Calculated properties

transition-state theory on rev-vdW-DF2//r2SCAN+rVV10 run on clean W(110) surface, reaction MoO2Cl2 → MoO2Cl* + Cl* at a full inhibitor layer of (dimethylamino)trimethylsilane (bound by SiMe3(NMe2) → SiC5H14N* + ½ H2; 2.0 per nm²), at a gas pressure of 10 Pa, in a 1.48 nm² simulation cell (remark: not checked against measurements; with estimated vibrations) finished: lg(r_net / s⁻¹) per site, competing pathways excluded, T = 250 °C = 4.2, lg(r_net / s⁻¹) per site, competing pathways excluded, T = 400 °C = 4.2, lg(r_net / s⁻¹) per site, competing pathways excluded, T = 550 °C = 4.1
transition-state theory on rev-vdW-DF2//r2SCAN+rVV10 run on amorphous SiO2 with 4.1 OH per nm², reaction O-[C3H9Si]* + Ru(EtCp)2 → O-Ru(EtCp)* + [C3H9Si]EtCp (Ru(EtCp)2 = bis(ethylcyclopentadienyl)ruthenium) at a full inhibitor layer of (dimethylamino)trimethylsilane (bound by SiMe3(NMe2) + H* → SiC3H9* + C2H7N; 2.8 per nm²), less one molecule per cell,, 1.45 nm² cell, gas at 10 Pa (remark: not checked against measurements; a higher saddle may lie on the way; from a constrained structure, not a true saddle; one patch of a glass that a learned potential made; the separated products may be too high; the slab has a lower form; with estimated vibrations) finished: lg(r_net / s⁻¹) per site, competing pathways excluded, T = 150 °C = -43.5, lg(r_net / s⁻¹) per site, competing pathways excluded, T = 250 °C = -35.9, lg(r_net / s⁻¹) per site, competing pathways excluded, T = 350 °C = -30.6
transition-state theory on rev-vdW-DF2//r2SCAN+rVV10 run on amorphous HfO2 with 6.7 OH per nm², reaction [C6H6N]* + MoCl5 → Cl* + [C6H6N]MoCl4 at a full inhibitor layer of aniline (bound by aniline + OH* → C6H6N* + H2O; 4.2 per nm²), 1.19 nm² cell, gas at 10 Pa (remark: not checked against measurements; from a constrained structure, not a true saddle; one patch of a glass that a learned potential made; the adsorbed precursor is ionized, so this holds only at about one per cell; the separated products may be too high; with estimated vibrations) finished: lg(r_net / s⁻¹) per site, competing pathways excluded, T = 250 °C = -7.7, lg(r_net / s⁻¹) per site, competing pathways excluded, T = 400 °C = -6.3, lg(r_net / s⁻¹) per site, competing pathways excluded, T = 550 °C = -5.5
transition-state theory on rev-vdW-DF2//r2SCAN+rVV10 run on amorphous Ta2O5 with 4.7 OH per nm², reaction [C4H12NSi]* + Ru(tmm)(CO)3 → [C4H12NSi]Ru(tmm)(CO)2* + CO (Ru(tmm)(CO)3 = tricarbonyl(trimethylenemethane)ruthenium) at a full inhibitor layer of bis(dimethylamino)dimethylsilane (bound by SiMe2(NMe2)2 + H* → SiC4H12N* + C2H7N; 3.1 per nm²), 1.27 nm² cell, gas at 10 Pa (remark: not checked against measurements; an unconfirmed saddle; one patch of a glass that a learned potential made; the slab has a lower form; with estimated vibrations) finished: lg(r_net / s⁻¹) per site, competing pathways excluded, T = 150 °C = -18.5, lg(r_net / s⁻¹) per site, competing pathways excluded, T = 250 °C = -15.1, lg(r_net / s⁻¹) per site, competing pathways excluded, T = 350 °C = -12.8
transition-state theory on rev-vdW-DF2//r2SCAN+rVV10 run on OH-passivated 4H-SiC(0001) (one Si–OH bond per topmost Si), reaction O-H* + MoOCl4 → O-MoCl4(OH)*, at a gas pressure of 10 Pa, in a 0.98 nm² simulation cell (remark: this method missed its lab check on sticking probabilities; a lower path may exist; an electron probably moves on adsorption; on the hexagonally stacked one of this polytype's two terraces; the product can fall back, so it assumes a further step that takes 1 s; with estimated vibrations) finished: lg(r_net / s⁻¹) per site, competing pathways excluded, T = 150 °C = -23.1, lg(r_net / s⁻¹) per site, competing pathways excluded, T = 250 °C = -21.5, lg(r_net / s⁻¹) per site, competing pathways excluded, T = 350 °C = -20.4, lg(r_net / s⁻¹) per site, competing pathways excluded, T = 450 °C = -19.6
transition-state theory on HSE06-D3(BJ)//r2SCAN+rVV10 run on amorphous Al2O3 with 7.2 OH per nm², reaction [C6H6N]* + WCl5 → Cl* + [C6H6N]WCl4 at a full inhibitor layer of aniline (bound by aniline + OH* → C6H6N* + H2O; 4.5 per nm²), 1.11 nm² cell, gas at 10 Pa (remark: not checked against measurements; its electronic state is in doubt; one patch of a glass that a learned potential made; the slab has a lower form; the top may be a constrained point on the way into the layer; with estimated vibrations) finished: lg(r_net / s⁻¹) per site, competing pathways excluded, T = 250 °C = -21.0, lg(r_net / s⁻¹) per site, competing pathways excluded, T = 400 °C = -16.6, lg(r_net / s⁻¹) per site, competing pathways excluded, T = 550 °C = -13.7
transition-state theory on rev-vdW-DF2//r2SCAN+rVV10 run on clean Cu(111) surface, reaction Ru(EtCp)2 → C14H17Ru* + H* (by C-H scission; Ru(EtCp)2 = bis(ethylcyclopentadienyl)ruthenium) at a full inhibitor layer of acetylacetone (enol) (bound by Hacac → C5H7O2* + ½ H2; 2.7 per nm²), at a gas pressure of 10 Pa, in a 1.48 nm² simulation cell (remark: not checked against measurements; an unconfirmed saddle; assumes that the H is carried off; the inhibitors move aside, over an unknown barrier; with estimated vibrations) finished: lg(r_net / s⁻¹) per site, competing pathways excluded, T = 150 °C = -15.2, lg(r_net / s⁻¹) per site, competing pathways excluded, T = 250 °C = -12.4, lg(r_net / s⁻¹) per site, competing pathways excluded, T = 350 °C = -10.5
transition-state theory on rev-vdW-DF2//r2SCAN+rVV10 run on bare TiN(100) slab, reaction Ru(PhEt)(Et-chd) → Ru(PhEt)* + Et-chd* (Ru(PhEt)(Et-chd) = (1-ethyl-1,4-cyclohexadiene)(ethylbenzene)ruthenium) at a full inhibitor layer of trimethoxy(propyl)silane (bound by Si(nPr)(OMe)3 → SiC5H13O2* + CH3O*; 1.7 per nm²), at a gas pressure of 10 Pa, in a 1.78 nm² simulation cell (remark: not checked against measurements; from a constrained structure, not a true saddle; its electronic state is in doubt; the final products' energy is unknown; with estimated vibrations) finished: lg(r_net / s⁻¹) per site, competing pathways excluded, T = 150 °C = -50.1, lg(r_net / s⁻¹) per site, competing pathways excluded, T = 250 °C = -40.8, lg(r_net / s⁻¹) per site, competing pathways excluded, T = 350 °C = -34.4
transition-state theory on r2SCAN+rVV10 run on bare Ru(0001), reaction [C5H14NSi]* + HfCp2Cl2 → Cl* + [C5H14NSi]Hf(C5H5)2Cl* (HfCp2Cl2 = dichlorobis(cyclopentadienyl)hafnium) at a full inhibitor layer of (dimethylamino)trimethylsilane (bound by SiMe3(NMe2) → SiC5H14N* + ½ H2; 1.9 per nm²), 1.57 nm² cell, gas at 10 Pa (remark: not checked against measurements; an unconfirmed saddle; the product can fall back, so it assumes a further step that takes 1 s; with estimated vibrations) finished: lg(r_net / s⁻¹) per site, competing pathways excluded, T = 150 °C = -14.1, lg(r_net / s⁻¹) per site, competing pathways excluded, T = 250 °C = -14.1, lg(r_net / s⁻¹) per site, competing pathways excluded, T = 350 °C = -14.2
transition-state theory on rev-vdW-DF2//r2SCAN+rVV10 run on β-Si3N4(0001) with 6.0 OH and 6.0 NH per nm², carrying the product of Ru(dmbd)(CO)3 → Ru(dmbd)(CO)2* + CO, reaction Ru(dmbd)(CO)2* + H2 → RuH(CO)2(dmbd·H)*, at a gas pressure of 10 Pa, in a 1.50 nm² simulation cell (remark: not checked against measurements; a lower path may exist; the product can fall back, so it assumes a further step that takes 1 s; the saddle may be that of another motion; the slab has a lower form) finished: lg(r_net / s⁻¹) per site, competing pathways excluded, T = 150 °C = -6.6, lg(r_net / s⁻¹) per site, competing pathways excluded, T = 250 °C = -7.3, lg(r_net / s⁻¹) per site, competing pathways excluded, T = 350 °C = -7.8, lg(r_net / s⁻¹) per site, competing pathways excluded, T = 450 °C = -8.2
transition-state theory on ωB97M-V//r2SCAN+rVV10 run on amorphous WO3 with 4.1 OH/nm² (model of the native oxide on W), reaction O-H* + MoO2Cl2 → O-MoO2Cl* + HCl at a full inhibitor layer of (dimethylamino)trimethylsilane (bound by SiMe3(NMe2) + H* → SiC3H9* + C2H7N; 2.7 per nm²), at a gas pressure of 10 Pa, in a 1.46 nm² simulation cell (remark: not checked against measurements; from a constrained structure, not a true saddle; one patch of a glass that a learned potential made; the products lie above the transition state; with estimated vibrations) finished: lg(r_net / s⁻¹) per site, competing pathways excluded, T = 250 °C = -9.9, lg(r_net / s⁻¹) per site, competing pathways excluded, T = 400 °C = -7.6, lg(r_net / s⁻¹) per site, competing pathways excluded, T = 550 °C = -6.3
transition-state theory on rev-vdW-DF2//r2SCAN+rVV10 run on Cu2O(100) with bridging OH at an areal density of 5.6/nm², standing in for copper's native oxide, reaction Ru(dmpd)2 → C14H21Ru* + H* (by C-H scission; Ru(dmpd)2 = bis(2,4-dimethylpentadienyl)ruthenium), at a gas pressure of 10 Pa, in a 1.43 nm² simulation cell (remark: this method missed its lab check on sticking probabilities; a by-product's leaving isn't counted; the product can fall back, so it assumes a further step that takes 1 s; with estimated vibrations) finished: lg(r_net / s⁻¹) per site, competing pathways excluded, T = 150 °C = -19.8, lg(r_net / s⁻¹) per site, competing pathways excluded, T = 250 °C = -18.7, lg(r_net / s⁻¹) per site, competing pathways excluded, T = 350 °C = -17.9, lg(r_net / s⁻¹) per site, competing pathways excluded, T = 450 °C = -17.3
transition-state theory on r2SCAN+rVV10 run on clean Mo(110) surface, reaction Ru(EtCp)2 → C14H17Ru* + H* (by C-H scission; Ru(EtCp)2 = bis(ethylcyclopentadienyl)ruthenium) at a full inhibitor layer of trimethoxy(propyl)silane (bound by Si(nPr)(OMe)3 → SiC5H13O2* + CH2O* + ½ H2; 2.0 per nm²), at a gas pressure of 10 Pa, in a 1.54 nm² simulation cell (remark: not checked against measurements; an unconfirmed saddle; assumes that the H is carried off; with estimated vibrations) finished: lg(r_net / s⁻¹) per site, competing pathways excluded, T = 150 °C = -1.5, lg(r_net / s⁻¹) per site, competing pathways excluded, T = 250 °C = -1.5, lg(r_net / s⁻¹) per site, competing pathways excluded, T = 350 °C = -1.5
transition-state theory on rev-vdW-DF2//r2SCAN+rVV10 run on H/Si(100)-(2×1) at one H per dimer atom, reaction Si-H* + HfCpCl3 → Si-HfCl3* + CpH (HfCpCl3 = trichloro(cyclopentadienyl)hafnium), at a gas pressure of 10 Pa, in a 1.18 nm² simulation cell (remark: this method missed its lab check on sticking probabilities; the saddle may be that of another motion; with estimated vibrations) finished: lg(r_net / s⁻¹) per site, competing pathways excluded, T = 150 °C = -20.1, lg(r_net / s⁻¹) per site, competing pathways excluded, T = 250 °C = -16.6, lg(r_net / s⁻¹) per site, competing pathways excluded, T = 350 °C = -14.2, lg(r_net / s⁻¹) per site, competing pathways excluded, T = 450 °C = -12.4
transition-state theory on ωB97M-V//r2SCAN+rVV10 run on amorphous TiO2 with 4.1 OH per nm², reaction O-H* + Hf(MeCp)2Me(OMe) → O-Hf(MeCp)2(OMe)* + CH4 (Hf(MeCp)2Me(OMe) = methoxo(methyl)bis(methylcyclopentadienyl)hafnium), 1.46 nm² cell, gas at 10 Pa (remark: r2SCAN+rVV10 missed its lab check on sticking probabilities; one patch of a glass that a learned potential made) finished: lg(r_net / s⁻¹) per site, competing pathways excluded, T = 150 °C = 4.1, lg(r_net / s⁻¹) per site, competing pathways excluded, T = 250 °C = 4.1, lg(r_net / s⁻¹) per site, competing pathways excluded, T = 350 °C = 3.8, lg(r_net / s⁻¹) per site, competing pathways excluded, T = 450 °C = 2.9
transition-state theory on ωB97M-V//r2SCAN+rVV10 run on hydroxylated monoclinic ZrO2(-111), with 4.5 bridging OH per nm², reaction C5H7O2* + H2O → Hacac + OH* at a full inhibitor layer of acetylacetone (enol) (bound by Hacac + OH* → C5H7O2* + H2O; 3.0 per nm²), 1.33 nm² cell, gas at 10 Pa (remark: r2SCAN+rVV10 missed its lab check on layers' densities and losses; an upper limit; the loss may only thin the layer) finished: lg(r_net / s⁻¹) per site, competing pathways excluded, T = 150 °C = -9.5, lg(r_net / s⁻¹) per site, competing pathways excluded, T = 250 °C = -7.7, lg(r_net / s⁻¹) per site, competing pathways excluded, T = 350 °C = -6.4, lg(r_net / s⁻¹) per site, competing pathways excluded, T = 450 °C = -5.4
transition-state theory on rev-vdW-DF2//r2SCAN+rVV10 run on clean NiSi(010) (Pnma setting, b the shortest axis), reaction MoCl5 → MoCl4* + Cl* at a full inhibitor layer of (dimethylamino)trimethylsilane (bound by SiMe3(NMe2) → SiC5H14N* + ½ H2; 0.9 per nm²), at a gas pressure of 10 Pa, in a 1.13 nm² simulation cell (remark: not checked against measurements; an unconfirmed saddle; other bonds change too; the slab has a lower form; with estimated vibrations) finished: lg(r_net / s⁻¹) per site, competing pathways excluded, T = 250 °C = 4.1, lg(r_net / s⁻¹) per site, competing pathways excluded, T = 400 °C = 4.1, lg(r_net / s⁻¹) per site, competing pathways excluded, T = 550 °C = 4.0
transition-state theory on r2SCAN+rVV10 run on Si0.5Ge0.5(100)-(2×1) slab with one Cl adsorbed on each atom of the surface dimers, reaction Cl* + AsH3 → AsH2* + HCl, at a gas pressure of 10 Pa, in a 1.22 nm² simulation cell (remark: this method missed its lab check on sticking probabilities; one random arrangement of the alloy) finished: lg(r_net / s⁻¹) per site, competing pathways excluded, T = 150 °C = -9.3, lg(r_net / s⁻¹) per site, competing pathways excluded, T = 250 °C = -7.3, lg(r_net / s⁻¹) per site, competing pathways excluded, T = 350 °C = -5.9, lg(r_net / s⁻¹) per site, competing pathways excluded, T = 450 °C = -4.9
transition-state theory on rev-vdW-DF2//r2SCAN+rVV10 run on clean Pt(111) surface, reaction MoCl5 → MoCl4* + Cl* at a full inhibitor layer of acetylacetone (enol) (bound by Hacac → C5H7O2* + ½ H2; 2.4 per nm²), at a gas pressure of 10 Pa, in a 1.67 nm² simulation cell (remark: not checked against measurements; a higher saddle may lie on the way; a surface atom is drawn up, over an unknown barrier; an unconfirmed saddle; the inhibitors move aside, over an unknown barrier; the product can fall back, so it assumes a further step that takes 1 s; with estimated vibrations) finished: lg(r_net / s⁻¹) per site, competing pathways excluded, T = 250 °C = -21.6, lg(r_net / s⁻¹) per site, competing pathways excluded, T = 400 °C = -19.9, lg(r_net / s⁻¹) per site, competing pathways excluded, T = 550 °C = -18.7